Computed values

[r²SCAN] FeVTa6 [#139]: site moments (V) = 1.04 μB
[r²SCAN] In2Au2CuMgY3 [#38]: shear modulus = 33.3 GPa, Young's modulus = 88.2 GPa, Poisson ratio = 0.33, density = 8.17 g/cm³, hydrostatic bulk modulus = 84.0 GPa, universal anisotropy index = 3.3
[r²SCAN] InLa4Ge2 [#122]: net magnetic moment = 0.00 μB per atom
[r²SCAN] BiPdSe [P3m1]: mean Bader charge (Bi) = 0.72 e, mean Bader charge (Pd) = -0.21 e, mean Bader charge (Se) = -0.51 e
[r²SCAN+rVV10] C14H13NO3S [#2]: bulk modulus = 12 GPa
[r²SCAN] BiAg2SrF8 [#2]: nearest neighbours (Ag–F) = 2.19 Å, nearest neighbours (Bi–F) = 2.32 Å, nearest neighbours (Sr–F) = 2.47 Å
[r²SCAN+rVV10] Tm2Te3 [#70]: mean Bader basin volume (Tm) = 16.3 Å³, mean Bader basin volume (Te) = 44.1 Å³
[GW (G0W0@r²SCAN)] MgSnAsP [I212121]: calculated least direct gap = 1.89 eV, quasiparticle weight at valence top = 0.76, quasiparticle weight at conduction bottom = 0.78, calculated band gap with spin-orbit coupling = 1.85 eV, calculated least direct gap with spin-orbit coupling = 1.85 eV
[HSE06] NaHgCdF6 [Pc]: calculated least direct gap = 1.85 eV, calculated band gap with spin-orbit coupling = 1.82 eV
[HSE06] WCaSrBaO6 [#8]: calculated band gap = 4.50 eV
[HSE06] HoSrSi4N7 [#186] (remark: 4f levels left out): calculated least direct gap = 4.36 eV
[r²SCAN shifted to the HSE06 gap] AlYbAsO [#26]: refractive index at long wavelengths = 2.89, electronic permittivity = 8.34, refractive index at 589 nm = 2.60, birefringence at long wavelengths = 0.216, birefringence at 589 nm = 0.341, onset of direct absorption at 1 per μm = 1.46 eV
[r²SCAN] Ga2NiCa [#63]: electrons per atom (filled shells, Ni 3d) = 8.9, band centre from the Fermi level (filled shells, Ni 3d) = -1.93 eV, electrons per atom (filled shells, Ga 4s) = 1.3, band centre from the Fermi level (filled shells, Ga 4s) = -6.42 eV, electrons per atom (filled shells, Ga 4p) = 2.5, band centre from the Fermi level (filled shells, Ga 4p) = -2.88 eV
[r²SCAN] CrZrB4 [#55]: plasma frequency = 2.11 eV, rms Fermi velocity = 2.35 ×10⁵ m/s, resistivity times mean free path = 29.6 ×10⁻¹⁶ Ω m², lowest plasma frequency = 1.88 eV, highest plasma frequency = 2.25 eV, resistivity times mean free path along best axis = 25.4 ×10⁻¹⁶ Ω m²
[r²SCAN + SOC] SnMgBa2Se5 [#36]: valence spin splitting = 0.00 meV, valence spin splitting coefficient α = 0.05 eV Å, conduction spin splitting = 0.00 meV, conduction spin splitting coefficient α = 0.10 eV Å
[r²SCAN + SOC] B2S3 [#14]: valence spin splitting = 0.00 meV, valence spin splitting coefficient α = 0.00 eV Å, conduction spin splitting = 0.00 meV, conduction spin splitting coefficient α = 0.00 eV Å
[r²SCAN] Pd4Y3Ca3 [#38]: absorption of a small sphere in water (400 to 700 nm) = 29 μm²/μm³, absorption of a small sphere in water (700 to 1350 nm) = 5.9 μm²/μm³
[r²SCAN] PuGe2 [#141]: bulk modulus = 67 GPa
[r²SCAN] CuNi2Mn [#123]: interband ε2 (3 eV) = 14, interband ε2 (5 eV) = 8.5
[r²SCAN] YCaSi2 [#63]: mean Bader charge (Ca) = 1.32 e, mean Bader charge (Y) = 1.39 e, mean Bader charge (Si) = -1.35 e
[r²SCAN] PtRh2Co2 [#12]: field gradient Vzz (Co) = -1.95 ×10²¹ V/m², field gradient's asymmetry (Co) = 0.73, quadrupole coupling size (Co) = 19.8 MHz, highest NQR line (Co) = 4.01 MHz, field gradient Vzz (Rh) = -1.38 ×10²¹ V/m², field gradient's asymmetry (Rh) = 0.22
[r²SCAN+rVV10] SrAgRbI4 [#11]: calculated least direct gap with spin-orbit coupling = 3.20 eV
[r²SCAN] Rh4AgIn5 [P4/mmm]: interband ε2 (3 eV) = 9.8, interband ε2 (5 eV) = 9.3
[r²SCAN+rVV10] USe2O7 [#2]: volume = 16.7 Å³ per atom
[r²SCAN] ZnCo2Y2 [#15]: field gradient Vzz (Y) = 5.79 ×10²¹ V/m², field gradient's asymmetry (Y) = 0.85, field gradient Vzz (Co) = -1.34 ×10²¹ V/m², field gradient's asymmetry (Co) = 0.03, quadrupole coupling size (Co) = 13.6 MHz, highest NQR line (Co) = 2.91 MHz
[r²SCAN] PdZr2Sc [#139]: mean Bader basin volume (Sc) = 12.2 Å³, mean Bader basin volume (Zr) = 22.5 Å³, mean Bader basin volume (Pd) = 25.3 Å³
[r²SCAN+U+rVV10] VF4 [#53]: Neel temperature = 14 K, mean field temperature = 34 K, Curie Weiss temperature = -33 K, magnon bandwidth = 18 meV, fastest magnon speed = 7.1 km/s
[r²SCAN+U shifted to the HSE06 gap] CrLuSr3O6 [#167]: refractive index at 589 nm (across c) = 1.95, refractive index at 589 nm (along c) = 2.05
[r²SCAN] Ti2CoIr2PdAl2 [P-4m2]: sizes of spin moments (with spin-orbit coupling, Co) = 1.60 μB
[r²SCAN] Sn2Cu6Ba [#123]: interband ε2 (3 eV) = 7.7, interband ε2 (5 eV) = 5.5
[r²SCAN] InCo5Ti4 [#123]: colour CIELAB (L*) = 76, colour CIELAB (a*) = 1, colour CIELAB (b*) = -4, colour CIELAB (C*) = 4
[r²SCAN] ordered Y3In0.5Al0.5 [#123]: interband ε2 (3 eV) = 8.0, interband ε2 (5 eV) = 8.3